Relaxed structures from a DFT study of Zn on Ga's site at the Ga core of the 30° Shockley partial in GaP (F-43m)

They can include metastable forms and reference structures, such as a clean host or a free molecule. Learned potentials proposed many of the starting structures, and made any amorphous part.

The defect in the dipole's cell (Ga287P288Zn, net moment 1 μB), relaxed in r2SCAN:
576
Lattice="20.6184 -18.908 0.9328 19.5518 18.908 -0.8187 0 0 15.4207" pbc="T T T"
P 12.015 9.044 -0.343
Ga 27.621 9.831 -0.274
P 16.534 5.896 -0.173
Ga 25.447 6.668 -0.184
P 18.74 9.033 -0.156
P 25.412 9.027 -0.199
Ga 14.261 9.821 -0.224
P 14.286 12.187 -0.202
P 21.067 2.742 -0.063
Ga 16.598 3.54 -0.108
Ga 23.284 3.529 -0.084
P 23.225 5.888 -0.14
Ga 18.766 6.674 -0.141
Ga 20.969 9.813 -0.15
P 20.969 12.174 -0.119
Ga 16.529 12.969 -0.129
Ga 23.19 12.957 -0.145
P 23.211 15.318 -0.075
P 16.592 15.331 -0.048
Ga 18.834 16.133 -0.022
P 12.471 -0.442 0.141
Ga 14.626 0.397 0.054
Ga 21.181 0.385 0.052
Ga 25.833 -2.746 0.238
Ga 12.493 -2.808 0.278
P 28.168 -6.672 0.391
P 30.425 -3.451 0.394
Ga 10.315 -6.059 0.45
Ga 30.407 -5.841 0.483
P 10.345 -3.744 0.455
P 8.068 -6.735 0.569
Ga 5.863 -2.79 0.686
Ga 32.697 -2.729 0.811
P 5.906 -0.412 0.821
Ga 3.758 0.424 0.926
P 39.642 -0.407 1.056
Ga 37.44 0.4 1.11
P 32.91 -0.379 1.19
P 4.059 2.773 1.153
Ga 6.329 3.542 1.218
P 6.384 5.904 1.319
Ga 33.174 3.61 1.416
P 33.202 5.959 1.476
Ga 8.639 6.66 1.501
P 9.213 -0.602 1.615
P 10.985 2.697 1.625
P 30.974 2.929 1.624
Ga 28.773 6.728 1.637
P 28.741 9.078 1.628
Ga 10.894 9.855 1.56
Ga 13.213 3.53 1.734
P 13.162 5.892 1.66
P 26.567 5.898 1.731
Ga 15.401 6.677 1.74
P 15.386 9.039 1.717
Ga 24.304 9.808 1.738
P 17.723 2.747 1.843
P 24.401 2.748 1.843
Ga 26.617 3.532 1.809
P 19.885 5.888 1.795
Ga 22.111 6.669 1.788
P 22.081 9.028 1.774
Ga 17.623 9.819 1.769
P 17.637 12.181 1.801
P 24.295 12.168 1.764
Ga 19.869 12.967 1.819
Ga 19.947 3.53 1.854
P 19.918 15.33 1.898
Ga 22.145 16.129 1.881
P 15.65 -0.399 2.035
P 22.325 -0.404 1.98
P 28.924 -0.384 1.953
Ga 11.305 0.373 1.995
Ga 17.861 0.392 1.994
Ga 24.536 0.393 1.951
Ga 30.978 0.669 2.012
P 18.014 -16.14 2.114
Ga 20.236 -15.343 2.084
P 20.234 -3.544 2.11
Ga 15.777 -2.758 2.134
Ga 22.458 -2.76 2.114
P 20.297 -12.982 2.162
Ga 15.861 -12.179 2.217
Ga 22.528 -12.196 2.174
P 15.869 -9.823 2.243
P 22.551 -9.834 2.202
Ga 24.786 -9.052 2.247
Ga 18.088 -9.043 2.202
P 18.067 -6.684 2.187
P 24.781 -6.688 2.223
Ga 20.29 -5.902 2.173
P 13.572 -3.56 2.222
P 26.981 -3.533 2.206
Ga 13.611 -5.921 2.263
Ga 27.018 -5.897 2.292
Ga 9.19 -2.89 2.307
Ga 29.219 -2.72 2.259
P 29.279 -9.867 2.394
Ga 11.416 -9.075 2.373
P 11.404 -6.723 2.398
P 31.533 -6.672 2.445
Ga 6.957 -5.961 2.511
Ga 33.786 -5.921 2.649
P 6.974 -3.608 2.56
Ga 7.214 0.391 2.629
P 33.839 -3.557 2.726
Ga 36.103 -2.779 2.819
P 2.732 -0.409 2.858
Ga 0.535 0.404 2.913
P 36.327 -0.417 3.018
Ga 34.147 0.401 3.094
P 7.499 2.71 3.133
P 34.25 2.772 3.315
Ga 32.071 6.724 3.422
Ga 9.779 3.444 3.478
Zn 29.856 3.7 3.544
P 9.774 5.834 3.46
P 29.864 6.004 3.54
P 12.015 9.041 3.514
Ga 12.013 6.662 3.563
Ga 14.258 9.825 3.633
Ga 27.636 9.832 3.577
P 14.35 2.742 3.704
P 27.724 2.767 3.717
P 16.528 5.889 3.683
P 23.232 5.89 3.713
Ga 18.763 6.671 3.715
Ga 25.453 6.677 3.661
P 18.741 9.032 3.699
P 25.419 9.037 3.655
Ga 20.972 9.816 3.705
P 14.278 12.193 3.658
P 20.981 12.179 3.735
Ga 16.522 12.969 3.73
Ga 23.206 12.967 3.709
P 21.073 2.744 3.791
Ga 16.588 3.529 3.751
Ga 23.288 3.53 3.768
P 16.575 15.332 3.815
P 23.257 15.333 3.778
Ga 18.815 16.13 3.837
P 19.003 -0.401 3.914
P 25.604 -0.417 3.915
Ga 14.474 0.391 3.933
Ga 21.21 0.388 3.897
Ga 27.773 0.428 3.853
P 21.334 -16.138 4.007
Ga 23.572 -15.34 4.02
Ga 19.114 -2.758 4.028
P 12.231 -0.417 4.039
Ga 16.909 -15.343 4.059
P 16.962 -12.98 4.129
P 23.64 -12.98 4.105
Ga 19.183 -12.194 4.097
P 19.198 -9.832 4.127
Ga 21.426 -9.05 4.126
P 21.41 -6.69 4.11
Ga 16.954 -5.904 4.116
Ga 23.64 -5.911 4.135
P 23.586 -3.554 4.065
P 16.902 -3.546 4.058
Ga 12.439 -2.772 4.137
Ga 25.814 -2.762 4.1
Ga 25.883 -12.201 4.169
P 25.914 -9.834 4.188
Ga 14.758 -9.047 4.182
P 14.74 -6.692 4.174
P 28.169 -6.672 4.247
P 12.551 -9.839 4.265
Ga 28.158 -9.051 4.295
Ga 10.26 -5.902 4.314
Ga 30.411 -5.851 4.339
P 10.221 -3.509 4.326
P 30.435 -3.462 4.252
P 8.061 -6.719 4.425
Ga 5.936 -2.79 4.535
P 6.187 -0.422 4.631
Ga 32.717 -2.752 4.651
Ga 3.94 0.397 4.748
P 39.575 -0.408 4.925
P 33.015 -0.411 5.006
Ga 37.376 0.403 4.989
Ga 30.968 0.663 4.954
P 4.09 2.759 4.998
Ga 6.347 3.531 5.059
P 6.394 5.898 5.163
Ga 33.174 3.609 5.274
P 33.202 5.958 5.324
Ga 8.643 6.66 5.349
P 30.976 2.903 5.426
Ga 10.894 9.857 5.416
P 10.943 2.673 5.506
P 13.15 5.875 5.52
Ga 28.768 6.736 5.465
P 28.739 9.083 5.498
Ga 13.194 3.506 5.6
Ga 26.597 3.539 5.606
P 19.887 5.888 5.649
P 26.562 5.904 5.582
Ga 15.394 6.667 5.595
Ga 22.112 6.667 5.639
P 15.383 9.032 5.57
P 22.08 9.026 5.629
Ga 17.622 9.815 5.623
Ga 24.302 9.804 5.592
P 24.29 12.162 5.625
P 17.728 2.747 5.695
P 24.388 2.747 5.708
Ga 19.951 3.53 5.707
P 17.639 12.178 5.652
Ga 19.871 12.967 5.669
P 19.924 15.33 5.742
Ga 22.152 16.134 5.721
P 15.671 -0.405 5.832
P 22.299 -0.408 5.85
P 29.016 -0.361 5.754
Ga 17.876 0.392 5.816
Ga 24.5 0.391 5.825
Ga 20.225 -15.341 5.943
P 18 -16.139 5.973
P 20.291 -12.98 6.018
Ga 22.522 -12.191 6.03
P 18.064 -6.685 6.048
Ga 20.287 -5.905 6.032
P 13.575 -3.566 6.044
P 20.229 -3.546 5.971
Ga 15.779 -2.763 5.973
Ga 22.451 -2.763 5.973
Ga 11.176 0.364 6.045
Ga 15.861 -12.18 6.072
P 15.868 -9.824 6.102
P 22.549 -9.829 6.058
Ga 18.087 -9.044 6.06
Ga 24.786 -9.049 6.105
P 24.783 -6.685 6.078
Ga 13.615 -5.925 6.102
Ga 27.021 -5.892 6.149
P 26.99 -3.525 6.06
Ga 29.23 -2.701 6.104
P 29.281 -9.867 6.247
Ga 11.416 -9.079 6.189
P 11.407 -6.729 6.189
P 31.53 -6.671 6.305
Ga 6.952 -5.972 6.378
Ga 9.158 -2.888 6.375
Ga 33.78 -5.908 6.511
P 6.95 -3.624 6.455
P 33.822 -3.54 6.602
P 2.762 -0.402 6.647
Ga 36.085 -2.765 6.683
Ga 0.558 0.404 6.717
Ga 7.083 0.409 6.683
P 36.244 -0.399 6.901
Ga 34.032 0.438 7.018
P 7.462 2.738 7.011
P 9.156 -0.595 7.062
P 34.24 2.793 7.184
Ga 9.756 3.464 7.348
P 9.766 5.847 7.318
Ga 32.084 6.724 7.271
Ga 29.89 3.589 7.386
P 29.869 5.95 7.379
Ga 12.01 6.665 7.419
P 12.015 9.044 7.369
Ga 27.622 9.831 7.433
P 27.702 2.778 7.548
P 16.534 5.896 7.538
Ga 25.446 6.669 7.512
P 25.412 9.028 7.512
Ga 14.26 9.824 7.485
P 14.285 12.192 7.507
P 14.373 2.742 7.558
Ga 16.599 3.539 7.603
Ga 23.281 3.529 7.628
P 23.224 5.887 7.57
Ga 18.767 6.673 7.57
P 18.74 9.033 7.554
Ga 20.969 9.813 7.56
P 20.969 12.174 7.591
Ga 16.528 12.971 7.579
Ga 23.191 12.957 7.565
P 23.212 15.318 7.635
P 25.653 -0.396 7.743
Ga 27.856 0.433 7.656
P 21.065 2.741 7.652
P 16.589 15.333 7.658
Ga 18.832 16.133 7.686
P 18.965 -0.401 7.778
Ga 14.628 0.397 7.766
Ga 21.18 0.384 7.762
P 21.342 -16.139 7.851
Ga 16.907 -15.342 7.922
Ga 23.58 -15.343 7.863
P 16.884 -3.544 7.915
P 23.594 -3.545 7.918
Ga 19.1 -2.758 7.885
Ga 25.823 -2.748 7.949
P 12.472 -0.442 7.852
P 16.96 -12.979 7.986
P 23.644 -12.983 7.951
Ga 19.182 -12.194 7.955
Ga 25.888 -12.21 8.018
P 19.201 -9.832 7.983
P 25.916 -9.841 8.042
Ga 14.744 -9.05 8.037
Ga 21.428 -9.048 7.983
P 14.722 -6.69 8.032
P 21.415 -6.688 7.965
Ga 16.94 -5.904 7.973
Ga 23.645 -5.905 7.99
Ga 12.493 -2.809 7.988
P 12.524 -9.826 8.119
Ga 28.158 -9.053 8.149
P 28.167 -6.674 8.103
P 30.424 -3.455 8.109
Ga 10.315 -6.06 8.16
Ga 30.406 -5.842 8.196
P 10.346 -3.744 8.167
P 8.068 -6.735 8.282
Ga 5.863 -2.791 8.397
Ga 32.693 -2.7 8.529
P 5.907 -0.412 8.531
Ga 3.758 0.424 8.635
P 39.632 -0.405 8.758
Ga 37.425 0.4 8.811
P 32.859 -0.352 8.915
P 4.06 2.772 8.863
Ga 6.329 3.542 8.928
P 6.385 5.904 9.029
Ga 33.161 3.607 9.144
P 33.198 5.955 9.182
Ga 8.639 6.661 9.211
P 9.214 -0.602 9.326
P 10.985 2.697 9.336
P 30.95 2.889 9.325
Ga 28.761 6.727 9.317
P 28.742 9.075 9.341
Ga 10.894 9.857 9.271
Ga 13.213 3.53 9.445
P 13.162 5.892 9.371
P 26.56 5.902 9.438
Ga 15.401 6.677 9.45
P 15.386 9.04 9.426
Ga 24.303 9.809 9.447
Ga 26.615 3.541 9.496
P 19.886 5.888 9.506
Ga 22.112 6.669 9.497
P 22.08 9.029 9.485
Ga 17.623 9.82 9.478
P 17.636 12.183 9.509
P 24.295 12.168 9.475
Ga 19.868 12.968 9.528
P 28.885 -0.391 9.611
P 17.723 2.746 9.556
P 24.405 2.747 9.559
Ga 19.947 3.529 9.567
P 19.917 15.331 9.606
Ga 22.144 16.129 9.59
P 15.651 -0.4 9.746
P 22.321 -0.404 9.693
Ga 11.305 0.373 9.706
Ga 17.863 0.392 9.707
Ga 24.531 0.39 9.662
P 18.014 -16.142 9.824
Ga 20.236 -15.344 9.794
P 20.232 -3.544 9.821
Ga 15.777 -2.759 9.845
Ga 22.456 -2.761 9.825
P 20.296 -12.983 9.871
Ga 15.861 -12.182 9.928
Ga 22.527 -12.197 9.884
P 22.549 -9.835 9.913
Ga 18.086 -9.044 9.912
P 18.066 -6.686 9.898
P 24.777 -6.691 9.933
Ga 20.289 -5.903 9.884
P 13.572 -3.562 9.933
P 26.972 -3.538 9.916
Ga 30.938 0.633 9.948
P 15.866 -9.825 9.953
Ga 24.784 -9.054 9.958
Ga 13.611 -5.922 9.973
Ga 27.013 -5.899 10.004
Ga 9.19 -2.89 10.018
Ga 29.202 -2.711 9.958
P 29.279 -9.866 10.104
Ga 11.418 -9.077 10.078
P 11.404 -6.725 10.108
P 31.533 -6.669 10.156
Ga 6.957 -5.961 10.222
P 6.973 -3.608 10.272
Ga 7.213 0.391 10.339
Ga 33.785 -5.912 10.358
P 33.838 -3.548 10.436
Ga 36.104 -2.776 10.528
P 2.73 -0.408 10.565
Ga 0.531 0.404 10.617
P 36.335 -0.417 10.725
Ga 34.145 0.371 10.812
P 7.499 2.71 10.844
P 34.251 2.758 11.024
Ga 32.096 6.722 11.132
Ga 9.779 3.445 11.189
P 9.774 5.835 11.171
P 12.015 9.042 11.224
Ga 29.888 3.701 11.261
P 29.857 6.023 11.251
Ga 12.013 6.663 11.273
Ga 14.258 9.826 11.342
Ga 27.634 9.83 11.288
P 14.349 2.742 11.415
P 27.729 2.76 11.419
P 16.528 5.889 11.393
P 23.232 5.89 11.424
Ga 18.762 6.672 11.425
Ga 25.451 6.679 11.373
P 18.741 9.033 11.408
P 25.418 9.038 11.366
Ga 20.971 9.817 11.415
P 14.279 12.194 11.365
P 20.979 12.181 11.445
Ga 16.522 12.97 11.44
Ga 23.205 12.968 11.419
P 21.077 2.744 11.504
Ga 16.587 3.529 11.462
Ga 23.293 3.53 11.482
P 16.576 15.331 11.524
P 23.255 15.334 11.487
Ga 18.815 16.13 11.547
P 19.007 -0.401 11.627
P 25.61 -0.404 11.627
Ga 14.474 0.391 11.644
Ga 21.215 0.388 11.613
Ga 27.804 0.381 11.558
P 21.336 -16.138 11.715
Ga 23.573 -15.34 11.729
Ga 19.115 -2.759 11.74
Ga 16.906 -15.345 11.767
P 16.962 -12.982 11.839
P 23.641 -12.98 11.814
Ga 19.184 -12.194 11.807
P 19.199 -9.832 11.837
Ga 21.426 -9.049 11.837
P 21.411 -6.688 11.82
Ga 16.953 -5.906 11.827
Ga 23.642 -5.908 11.846
P 16.902 -3.548 11.769
P 23.588 -3.549 11.776
Ga 12.439 -2.772 11.848
Ga 25.817 -2.755 11.81
P 12.231 -0.418 11.75
Ga 25.883 -12.2 11.879
P 25.916 -9.833 11.899
Ga 14.758 -9.051 11.893
P 14.738 -6.696 11.885
P 12.545 -9.843 11.976
Ga 28.159 -9.047 12.005
P 28.172 -6.668 11.956
Ga 10.26 -5.903 12.024
Ga 30.412 -5.835 12.046
P 10.221 -3.51 12.036
P 30.441 -3.446 11.954
P 8.061 -6.721 12.136
Ga 5.934 -2.789 12.245
P 6.184 -0.421 12.341
Ga 32.732 -2.734 12.369
Ga 31.012 0.628 12.436
Ga 3.937 0.397 12.457
P 39.582 -0.409 12.633
Ga 37.386 0.402 12.696
P 4.09 2.76 12.708
P 33.064 -0.412 12.761
Ga 6.347 3.531 12.769
P 6.394 5.898 12.873
Ga 33.189 3.613 12.976
P 33.209 5.959 13.04
P 30.994 2.872 13.131
Ga 8.643 6.661 13.059
Ga 10.894 9.86 13.125
P 10.942 2.673 13.216
P 13.15 5.875 13.23
Ga 28.76 6.733 13.21
P 28.742 9.079 13.207
Ga 13.193 3.506 13.31
Ga 26.614 3.543 13.34
P 26.559 5.904 13.297
Ga 15.394 6.667 13.305
P 15.383 9.032 13.279
P 22.079 9.027 13.339
Ga 17.621 9.815 13.333
Ga 24.301 9.804 13.305
P 24.289 12.162 13.335
P 17.727 2.747 13.405
P 24.404 2.748 13.418
Ga 19.95 3.53 13.417
P 19.887 5.888 13.359
Ga 22.112 6.668 13.351
P 17.639 12.178 13.362
Ga 19.871 12.967 13.38
Ga 22.151 16.135 13.431
P 15.671 -0.405 13.542
P 29.075 -0.338 13.461
Ga 17.876 0.392 13.527
Ga 24.519 0.391 13.546
P 19.924 15.33 13.453
P 22.313 -0.404 13.567
P 18.005 -16.139 13.678
Ga 20.229 -15.34 13.65
P 20.293 -12.979 13.727
Ga 22.523 -12.189 13.74
Ga 20.289 -5.902 13.743
P 20.232 -3.544 13.682
Ga 15.779 -2.763 13.684
Ga 22.456 -2.76 13.685
Ga 15.869 -12.178 13.783
P 15.869 -9.822 13.814
P 22.551 -9.828 13.768
Ga 18.089 -9.042 13.771
Ga 24.788 -9.046 13.814
P 18.066 -6.684 13.759
P 24.786 -6.681 13.788
Ga 13.616 -5.926 13.813
P 13.575 -3.566 13.754
P 26.997 -3.519 13.767
Ga 29.233 -2.676 13.802
Ga 11.175 0.364 13.755
Ga 11.418 -9.079 13.905
P 11.406 -6.73 13.9
Ga 27.024 -5.886 13.856
P 29.281 -9.866 13.956
P 31.531 -6.667 14.012
Ga 6.95 -5.971 14.087
Ga 9.157 -2.888 14.085
Ga 33.783 -5.914 14.221
P 6.949 -3.623 14.164
P 33.832 -3.55 14.31
Ga 36.093 -2.768 14.395
P 2.763 -0.401 14.358
Ga 0.559 0.405 14.429
Ga 7.082 0.409 14.393
P 36.283 -0.404 14.621
Ga 34.084 0.433 14.717
P 7.461 2.738 14.721
P 9.155 -0.595 14.771
P 34.254 2.79 14.884
P 9.766 5.847 15.028
Ga 32.088 6.726 14.989
Ga 9.756 3.464 15.058
Ga 29.911 3.584 15.098
P 29.876 5.947 15.106
Ga 12.01 6.665 15.128
P 14.372 2.742 15.267
P 27.72 2.78 15.275
Ga 27.904 0.436 15.361
P 18.966 -0.4 15.488
P 25.689 -0.391 15.466
P 21.341 -16.138 15.562
Ga 16.916 -15.34 15.625
Ga 23.58 -15.343 15.573
P 16.884 -3.543 15.626
P 23.601 -3.541 15.629
Ga 19.101 -2.757 15.596
P 16.964 -12.978 15.697
P 23.644 -12.982 15.661
Ga 19.185 -12.192 15.665
Ga 25.888 -12.21 15.728
P 19.204 -9.83 15.693
Ga 14.746 -9.048 15.75
Ga 21.43 -9.046 15.693
P 14.723 -6.689 15.743
P 21.418 -6.685 15.675
Ga 16.941 -5.903 15.684
Ga 23.649 -5.902 15.7
P 12.526 -9.823 15.833
P 25.917 -9.84 15.751
Ga 28.159 -9.052 15.859
